Q: What does HSE06 give for an isolated sheet of CuI?
A: The electron affinity χ is 2.2 eV.

Task: estimate the r2SCAN result for MgLi2SiSe2S2 in C2, #5 (remark: doubtful).
Answer: average electron effective mass 0.33 mₑ

Q: What does r2SCAN give for a (11-20)-oriented surface of InAlAsSb in R3m, #160 (film thickness 8.6 Å)?
A: The surface formation energy is 0.5 J/m2.

Task: estimate the PET-OMat-S (machine-learned potential) result for a neutral Ga vacancy (VGa) (site 4 of 6) in In2Ga6AsSb7 in Cm, #8 (48-atom host supercell, chemical potentials taken from the elemental phases).
Answer: ΔE_f 1.5 eV